Simulation summary

When Y3GeSe2 (P-3m1) is calculated with r2SCAN meta-GGA, the R at λ = 450 nm is 32 %, the R at λ = 550 nm is 33 %, the R at λ = 633 nm is 34 % and the R at λ = 650 nm is 33 %.